Simulation summary

Cs2Al2P2S [C2/m, No. 12], (001) in-plane biaxial strain of -1%; HSE06; calculated band-gap energy 2.58 eV
CaLiBi [I4/mmm, No. 139]; PET-OMAD-S (machine-learned potential); E_form -0.71 eV/atom
Sc2AsPSe8 [P1]; rVV10; calculated min. direct gap 0.257 eV
Ta2Ti3Mn [R-3m, No. 166]; SCAN+rVV10; calculated band-gap energy 0.00 eV
ordered Sn0.25Ge0.5Si0.25O2 [P-4, No. 81]; r²SCAN; C33 61.04 GPa; C44 9.73 GPa; Voigt-Reuss-Hill Poisson ratio ν_VRH 0.255; polycrystalline P-wave velocity 3.527 km s⁻¹; transverse acoustic velocity vT in polycrystalline form 2.024 km s⁻¹; Debye characteristic temperature from elastic data 261.3 K
BaMg2O3 [Immm, No. 71]; PBEsol; K0 115 GPa
CaF2-type nickel disilicide, +4.5% shear, axes [110] and [001]; HISS; calculated band-gap energy 0.00 eV
Zn3In2Te2 [R-3m], on the lattice of Ni3In2Te2; PBEsol (remark: doubtful); N(E) within ~0.2 eV of EF 0.355 states/eV per atom
Cu3Au-type MnNi3, -1% uniaxial deformation along [001]; MEAM (force field); E_strain 0.460 meV/atom; applied uniaxial stress (σ > 0 for tension) -1.299 GPa
CaSc2O4 (calcium scandium oxide) [Fd-3m, No. 227]; PBEsol; C44 74.93 GPa; Voigt-Reuss-Hill Poisson ratio ν_VRH 0.342; polycrystalline P-wave velocity 7.761 km s⁻¹; transverse acoustic velocity vT in polycrystalline form 3.803 km s⁻¹; Debye characteristic temperature from elastic data 539.3 K
Cu2AuIn [P4/mmm, No. 123]; AM05; mean atomic volume 15.0 Å3/atom
Mg2LaZn2 [I4/mmm], -2% biaxial strain in the (110) plane; LDA; N(E) within ~0.2 eV of EF 0.893 states/eV per atom; E_strain 5.697 meV/atom; mean in-plane stress (negative in compression) -1.970 GPa
CaMg2P2O8 [R-3, No. 148]; LDA; one-third of the trace of the high-frequency dielectric tensor 2.968; polarization-averaged long-wavelength refractive index 1.723; signed birefringence (nε − nω) -0.004
ScZr2MgN [P4/mmm, No. 123], (001) in-plane biaxial strain of +1.6%; PBEsol; mean atomic volume 18.3 Å3/atom
HfRh2Ni [P4/mmm]; PBEsol; N(E) within ~0.2 eV of EF 1.010 states/eV per atom; mean Fermi speed 3.178 10⁵ m/s
Ge3Sn3Se2Te4 [C2/m, No. 12]; PBEsol (remark: without LO-TO splitting); highest optical phonon frequency at Γ 150 cm⁻¹